Calculated properties

r2SCAN+rVV10 run on bare Ru(10-10), reaction [C6H5N]H* + MoO2Cl2 → [C6H5N]MoOCl2(OH)* at a full inhibitor layer of aniline (bound by aniline → C6H6N* + ½ H2; 3.3 per nm²), 0.92 nm² cell (remark: an unconfirmed saddle; its electronic state is in doubt; r2SCAN+rVV10's magnetism here may be an artefact) finished: reacting H···O separation at the transition state = 1.21 angstrom, reacting Mo···N separation at the transition state = 2.11 angstrom, reacting N···H separation at the transition state = 1.31 angstrom
r2SCAN+rVV10 run on amorphous Al2O3 with 7.2 OH/nm², reaction [C6H5N]H* + MoO2(acac)2 → [C6H5N]MoO2(acac)* + Hacac (MoO2(acac)2 = bis(acetylacetonato)dioxomolybdenum) at a full inhibitor layer of aniline (bound by aniline + OH* → C6H6N* + H2O; 4.5 per nm²), less one molecule per cell,, 1.11 nm² cell (remark: one patch of a glass that a learned potential made; the slab has a lower form) finished: reacting H···O separation at the transition state = 1.14 angstrom, reacting Mo···N separation at the transition state = 2.08 angstrom, reacting N···H separation at the transition state = 1.42 angstrom, shorter of the two reacting Mo-O distances at the TS = 2.15 angstrom, longer active Mo-O distance in the transition state = 3.43 angstrom
r2SCAN+rVV10 run on native oxide of molybdenum, modeled as amorphous MoO3 with 4.1 OH per nm², reaction Ru(EtCp)2 → C14H17Ru* + H* (by C-H scission; Ru(EtCp)2 = bis(ethylcyclopentadienyl)ruthenium) at a full inhibitor layer of acetic acid (bound by AcOH + OH* → C2H3O2* + H2O; 4.1 per nm²), 1.46 nm² cell (remark: one patch of a glass that a learned potential made; other bonds change too; the reference layer relaxed to a lower form) finished: reacting H···O separation at the transition state = 1.39 angstrom, reacting C···O separation at the transition state = 1.31 angstrom, reacting C···H separation at the transition state = 2.26 angstrom
r2SCAN+rVV10 run on amorphous SiO2 with 4.1 OH/nm², reaction O-H* + RuO4 → O-RuO3(OH)* at a full inhibitor layer of (dimethylamino)dimethyl(octyl)silane (bound by SiMe2(nOct)(NMe2) + H* → SiC10H23* + C2H7N; 2.8 per nm²), less one molecule per cell,, 1.45 nm² cell (remark: an unconfirmed saddle; one patch of a glass that a learned potential made; the reference layer relaxed to a lower form; the slab has a lower form) finished: reacting H-O distance at the transition state, shortest of 4 = 1.07 angstrom, TS H–O distance (reacting, longest of 4) = 1.35 angstrom, reacting Ru···O separation at the transition state = 2.20 angstrom